Computed values

compound, symmetry, case, method, remark, result
hexagonal CaHgGeSe3, P-6, "aluminum at the germanium position, 1 out of 6", DFT-r2SCAN, -, substitution energy -1.5 eV
rutile GeO2, -, "(100) surface plane, thickness t = 17.7 Å", PBE+D3(BJ), -, electron affinity 6.3 eV
trigonal Y2H6P3F3, P321, "neutral missing hydrogen atom, 42-atom supercell", DFT-PBE, -, mean outward shift of the defect site's first shell of neighbours 0.141 Å; largest shift of a host atom 0.468 Å
tetragonal VTaC2, P4/mmm, "(110) surface plane, thickness t = 6.5 Å", DFT-PBEsol, doubtful: it includes the strain energy of another functional's geometry, surface energy 1.8 J/m²
monoclinic Pb6Se2STe3, Cm, -, PET-MAD-S 1.6 (machine-learned potential), -, bulk modulus 43 GPa
Ni2Cu3, C2/m, -, MEAM (force field), without LO-TO splitting, highest zone-center phonon frequency 258 cm⁻¹
D0a TaNi3, -, "(100) surface plane, thickness t = 10.6 Å", EAM (force field), -, surface energy 2.1 J/m²
monoclinic CdSnCl4, C2/m, "2D form, 2L", rev-vdW-DF2, -, ionization potential 7.0 eV
CaFCl, P3m1, "sheet, 1 layer", LDA (VWN), -, mean electron effective mass 0.84 electron masses
hexagonal La2Si3O9, P63/m, -, DFT (LDA), -, lattice constant a 6.662 Å; lattice constant c 10.03 Å
monoclinic Pt3NiSi4, P21/m, "(010) surface plane, thickness t = 8.8 Å", r²SCAN+rVV10, -, work function 5.0 eV
trigonal ordered ZnSe0.5S0.5, P3m1, "(11-20) surface plane, thickness t = 7.8 Å", DFT-PBEsol, -, ionization potential 6.0 eV